Simulation summary

crystal	space group	case	functional	remark	result
ClHNiO (010)	No. 160	4.9 Å film	r2SCAN meta-GGA	-	EA 5.11 eV
F₆NbPb	No. 225	Nb-site Ta, 1 in 4	r2SCAN meta-GGA	-	substitution energy -0.16 eV
Mo₂NbSSe₅	No. 8	atomically thin sheet, 2 layers	HSE06+D3(BJ)	doubtful	work function φ 5.71 eV
ordered Hf₀.₅Ti₀.₅SiO₄	No. 143	neutral O vacancy (site 4 of 4), 36-atom cell, from the pure elements	DFT (PBEsol)	-	defect formation energy 5.71 eV
Ag₃Mg₄Rh	No. 123	-	PBEsol+DMFT	-	max. long-lived d moment (PM state) 0.026 μB; highest instantaneous on-site magnetic moment of the d electrons 0.944 μB; m*/m_band 1.022
RhSb₂Ti₅	No. 140	-	HSE06 hybrid DFT	doubtful: it includes the strain energy of another functional's geometry	E_f -0.60 eV per atom
Au₄Ga₃Y₂Zn	No. 115	neutral Ga vacancy (5-fold site), 30-atom cell, from the pure elements	HSE06 hybrid DFT	doubtful: it includes the strain energy of another functional's geometry	defect formation energy 1.13 eV
SSc₆Te₄	No. 12	-	r2SCAN+SOC	-	N(E) within ~0.4 eV of E_F 0.527 states/eV per atom